Calculations on manganese replacing vanadium in O6Ta2V in P42/mnm, #136 (1 in 4) with r2SCAN+rVV10 (remark: not the ground state) yield a substitutional energy of 0.74 eV.